Computed values

bare monoclinic ZrO2(-111), ordered monolayer of the alcohol C12H26O (R-OH → RO* + H*, R = dodecyl, H* on a surface anion), 4.51 molecules per nm², 2 per cell
functional: optB88-vdW on rev-vdW-DF2 geometries
remark: this kind of calculation missed its lab check; such changes were mostly too negative; protons moved, so the layer isn't quite the equation's product
ΔΦ (vacuum level shift, no band bending): -1.47 eV

a-SiO2 (1.4 free OH nm⁻²), etch step (*O)3SiF + HF(g) → (*O)2SiF2 + *OH (HF breaking the Si-O back bond), site: Si, initial bonds: F 1.58 Å, O 1.62 Å, O 1.64 Å, O 1.66 Å, bond broken: 1.66 Å, cell area: 1.45 nm²
functional: r²SCAN+rVV10
remark: one patch of a glass that a learned potential made; one site of one small amorphous model; the surface is metastable, as it has a lower form
length of the newly formed Si–F bond in the product: 1.59 Å
length of the newly formed O–H bond in the product: 0.96 Å